| Compound | Space group | System | Method | Remark | Result |
|---|---|---|---|---|---|
| orthorhombic Ir₅Co₇ | No. 25 | - | r2SCAN+rVV10 | - | DOS within ~0.4 eV of EF 0.883 states/eV per atom; spin polarization near the Fermi level -35.53 %; largest atomic spin magnetic moment 2.067 μB |
| orthorhombic YZrZn | No. 63 | neutral vacant Zn site (VZn), vs. pure elements, 36 atoms/cell | DFT (PBEsol) | - | energy of formation 1.4 eV |
| tetragonal Sc₄WRu₅ | No. 123 | - | OFR2 | - | DOS within ~0.2 eV of EF 0.595 states/eV per atom |
| orthorhombic Y₄AsTe₃ | No. 65 | - | HSE06 hybrid DFT | - | DOS within ~0.4 eV of EF 0.371 states/eV per atom |
| tetragonal Fe₄Pt₅Ni | No. 123 | - | PBEsol+DMFT | - | largest long-lived d-shell local moment in the paramagnetic state 2.568 μB; maximum instantaneous local moment of a d shell 2.812 μB |
| rhombohedral In₃Al₂PSb₄ | No. 160 | Sn-for-Sb substitution (SnSb) (site 2 of 4), 1/16 substitution | r2SCAN meta-GGA | doubtful: the moment doesn't fit the electron count, so bands are partly filled on this k-mesh | net spin magnetic moment per cell 0.556 μB; largest atomic spin magnetic moment 0.105 μB |
| monoclinic K₂PbSeTe(010) | No. 11 | 9.0 Å thick layer | PBEsol+D3 | doubtful: it includes the strain energy of another functional's geometry | surface energy γ 0.3 J m⁻² |
| FeCo8Ni3 | P-31m | (10-10) surface, 3.7 Å film | DFT (PBEsol) | - | surface energy γ 2.9 J m⁻² |
| orthorhombic ZrPdSi | No. 62 | Bi-for-Zr substitution (BiZr), 1/8 substitution | vdW-DF-cx | doubtful: it includes the strain energy of another functional's geometry | energy of substitution 3.9 eV |
| tetragonal CoNi₃Cu₄ | No. 115 | Fe-for-Co substitution (FeCo), 1/4 substitution | r2SCAN meta-GGA | - | energy of substitution -0.3 eV |
| K2VCl3F | Immm | (010) surface, 4.9 Å film | r2SCAN meta-GGA | not the ground state | E_vac − E_CBM 1.9 eV |
| orthorhombic Bi₂Al₄O₉ | No. 55 | Ge-for-Bi substitution (GeBi), 1/4 substitution | r2SCAN meta-GGA | - | net spin magnetic moment per cell 1 μB; largest atomic spin magnetic moment 0.174 μB |